Calculated properties

| Crystal | Case | Method | Remark | Result |
|---|---|---|---|---|
| freestanding ZrO2 membrane with (001) faces and 6 cation layers, derived from the polar oIII polymorph (Pca2_1) | ε_biaxial = -1.5%, 1 OH⁻(ads) on P+ and 1 H⁺(ads) on P− per cell of area 26 Å², polar axis ∥ [001] | r2SCAN+rVV10 | not checked against measurements | effective coordination number (ECN) in cation layer 1, counting from the positively polarised face 5.5; effective coordination number (ECN) in cation layer 2, counting from the positively polarised face 6.8; effective coordination number (ECN) in cation layer 3, counting from the positively polarised face 6.8; effective coordination number (ECN) in cation layer 4, counting from the positively polarised face 6.8; effective coordination number (ECN) in cation layer 5, counting from the positively polarised face 6.7; effective coordination number (ECN) in cation layer 6, counting from the positively polarised face 5.8 |
| unsupported (001) nanosheet of 6 cation layers taken from the θ polymorph of Al2O3 (C2/m) | indices based on a 11.8 × 2.9 × 5.6 Å unit cell, bare surfaces | r2SCAN+rVV10 | not checked against measurements; it may have no barrier to the lower form; only metastable | CN_eff (cation layer 1 from the surface, two-face average) 3.9; CN_eff (cation layer 2 from the surface, two-face average) 4.4; CN_eff (cation layer 3 from the surface, two-face average) 4.9 |
| freestanding Hf0.5Zr0.5O2 membrane with (111) faces and 5 cation layers, derived from the polar oIII polymorph (Pca2_1) | c-axis polarization, alternating hafnium and zirconium planes, H2O uptake of 2 per 45 Å² per side | r2SCAN+rVV10 | not checked against measurements | effective coordination number (ECN) in cation layer 1, counting from the positively polarised face 6.4; effective coordination number (ECN) in cation layer 2, counting from the positively polarised face 6.7; effective coordination number (ECN) in cation layer 3, counting from the positively polarised face 6.6; effective coordination number (ECN) in cation layer 4, counting from the positively polarised face 6.6; effective coordination number (ECN) in cation layer 5, counting from the positively polarised face 6.3 |
| freestanding HfO2 membrane with (010) faces and 4 cation layers, derived from the polar oIII polymorph (Pca2_1) | polar axis ∥ c, surface O-to-F exchange (2 F per O) at a coverage of 2 exchanged O per 26 Å² on each face | r2SCAN+rVV10 | not checked against measurements; it may have no barrier to the lower form; only metastable | effective coordination number in cation layer 1, counted from the surface with the higher vacuum level 6.2; effective coordination number in cation layer 2, counted from the surface with the higher vacuum level 6.8; effective coordination number in cation layer 3, counted from the surface with the higher vacuum level 6.5; effective coordination number in cation layer 4, counted from the surface with the higher vacuum level 6.7 |
| isolated slab of 10 cation layers cleaved from bulk rutile TiO2 (P42/mnm) along the (001) plane | 2×2 cell, with 2 × (O replaced by 2 F) on each face per 84 Å² cell | r2SCAN+rVV10 | not checked against measurements | CN_eff (cation layer 1 from the surface, two-face average) 4.2; CN_eff (cation layer 2 from the surface, two-face average) 5.1; CN_eff (cation layer 3 from the surface, two-face average) 5.5; CN_eff (cation layer 4 from the surface, two-face average) 5.6; CN_eff (cation layer 5 from the surface, two-face average) 5.7 |
| free-standing (0001) film of 9 cation layers cut from layered hexagonal (P63/mmc) AlN | indices based on a 3.3 × 3.3 × 4.1 Å unit cell, bare surfaces | r2SCAN+rVV10 | not checked against measurements | CN_eff (cation layer 1 from the surface, two-face average) 3.9; CN_eff (cation layer 2 from the surface, two-face average) 4.6; CN_eff (cation layer 3 from the surface, two-face average) 4.7; CN_eff (cation layer 4 from the surface, two-face average) 4.7; CN_eff (cation layer 5 from the surface, two-face average) 4.7 |
| free-standing β-Ga2O3 (-201) slab (C2/m phase) with 6 cation layers | hkl for a 12.2 × 3.0 × 5.8 Å cell, 2×1 in-plane cell, +4 H2O per face per 45 Å² | r2SCAN+rVV10 | not checked against measurements | CN_eff (cation layer 1 from the surface, two-face average) 4.9; CN_eff (cation layer 2 from the surface, two-face average) 4.9; CN_eff (cation layer 3 from the surface, two-face average) 4.9 |
| free-standing (10-11) film of 4 cation layers cut from hexagonal (P-3m1) La2O3 | indices based on a 3.9 × 3.9 × 6.1 Å unit cell, bare surfaces | r2SCAN+rVV10 | not checked against measurements | CN_eff (cation layer 1 from the surface, two-face average) 4.7; CN_eff (cation layer 2 from the surface, two-face average) 6.2 |
| free-standing wurtzite (P6_3mc) GaN(0001) slab with 6 cation layers | uncovered surfaces | r2SCAN+rVV10 | not checked against measurements | effective coordination number (ECN) in cation layer 1, counting from the positively polarised face 3.0; effective coordination number (ECN) in cation layer 2, counting from the positively polarised face 3.9; effective coordination number (ECN) in cation layer 3, counting from the positively polarised face 4.0; effective coordination number (ECN) in cation layer 4, counting from the positively polarised face 4.0; effective coordination number (ECN) in cation layer 5, counting from the positively polarised face 3.9; effective coordination number (ECN) in cation layer 6, counting from the positively polarised face 3.7 |